Simulation summary

* zinc-blende ZnSe (space group F-43m), As on Se's site, charge -1: r²SCAN As–Zn distance to the 4 nearest Zn neighbors 2.36 Å, stretching force constant between arsenic and each of its 4 nearest zinc atoms 7.1 eV/Å²